vdW-DF2 gives Al2Ni3PdHf2 (P3m1) a N(E) within ~0.2 eV of EF of 0.617 states/eV per atom.
SOGGA11 gives corundum-type dititanium trioxide (+1.5% uniaxial strain along [1-100]) a N(E) within ~0.2 eV of EF of 0.526 states/eV per atom.